## Ga$_{3}$PAsSb (space group #115), substitutional selenium impurity at the arsenic site (Se$_\text{As}$), on 1 of 4 sublattice sites
GGA-PBEsol results
calculated gap between filled and empty levels: 0.000 eV

## CsAuCdSe$_{2}$ (space group #12), neutral gold monovacancy (V$_\text{Au}$), 30-atom supercell
DD-RSH-CAM results
calculated gap between filled and empty levels: 0.000 eV
largest spin moment on one atom: 0.295 μB

## TiSn$_{2}$Pt$_{2}$Se$_{10}$ (space group #156)
r²SCAN results
calculated gap between filled and empty levels: 0.000 eV

## zincblende cadmium monosulfide, substitutional silicon impurity at the cadmium site (Si$_\text{Cd}$), on 1 of 16 sublattice sites
r2SCAN50 results
calculated gap between filled and empty levels: 2.995 eV

## GaAl$_{6}$N$_{3}$P$_{4}$ (space group #160), neutral aluminum monovacancy (V$_\text{Al}$) (site 5 of 6), 42-atom supercell
HSEsol results
calculated gap between filled and empty levels: 0.000 eV
largest spin moment on one atom: 0.139 μB

## BaLaNiBiO$_{6}$ (space group #8), substitutional molybdenum impurity at the bismuth site (Mo$_\text{Bi}$), on 1 of 4 sublattice sites
SCAN+rVV10 results
calculated gap between filled and empty levels: 0.000 eV

## ordered CdSnAs$_{1.5}$Sb$_{0.5}$ (space group #5), substitutional selenium impurity at the arsenic site (Se$_\text{As}$) (site 1 of 2), on 1 of 12 sublattice sites
HSE results
calculated gap between filled and empty levels: 0.000 eV

## BeCdGe$_{2}$As$_{4}$ (space group #82), substitutional bismuth impurity at the cadmium site (Bi$_\text{Cd}$), on 1 of 5 sublattice sites
HSE results
calculated gap between filled and empty levels: 0.000 eV

## Ti$_{2}$VO$_{6}$ (space group #136), neutral hydrogen interstitial (H$_\text{i}$), 36-atom supercell
r2SCAN0 results
calculated gap between filled and empty levels: 0.810 eV
net spin moment of the cell: 5 μB
largest spin moment on one atom: 1.020 μB

## Pb$_{6}$S$_{2}$SeTe$_{3}$ (space group #12), neutral sulfur monovacancy (V$_\text{S}$), 36-atom supercell
DFT-LDA results
calculated gap between filled and empty levels: 0.051 eV

## wurtz-stannite Cu$_{2}$CdSiS$_{4}$, substitutional bismuth impurity at the cadmium site (Bi$_\text{Cd}$), on 1 of 4 sublattice sites
optB86b-vdW results
calculated gap between filled and empty levels: 0.269 eV

## CdHg7S3Te5 (space group P1), neutral Hg vacancy (site 4 of 7), 32-atom cell
PBEsol+D3(BJ) results
calculated gap between filled and empty levels: 0.000 eV